| formula | system | theory | remark | distance of the departing oxygen atom from the attacked gallium atom [angstrom] | d(Ga–N) between the attacked atom and the N from the molecule [angstrom] | N–H distance (N from the molecule, H the transferred atom) [angstrom] | distance d(O–H) between the leaving and transferred atoms [angstrom] |
|---|---|---|---|---|---|---|---|
| a-InGaZnO₄ | reaction Ga-O + NH3 → Ga-NH2 + H-O of one molecule with one Ga-O bond, at one 2 Å bond picked for a low transition state, with the attacked Ga bonded to 5 O, and the leaving O to 2 Ga and 2 In at angles of 93°, 100° and 121° to the bond, in the product | r2SCAN+rVV10 | a learned potential made the glass; other bonds change too; the attacked bond doesn't fully break | 2.46 | 2.04 | 2.05 | 0.97 |